Within PBEsol, Si: silicon with 2 Sb added and 1 Si removed, in charge state +1, structure 54ffbc is found to have an energy difference ΔE with respect to the starting configuration of -0.01 eV.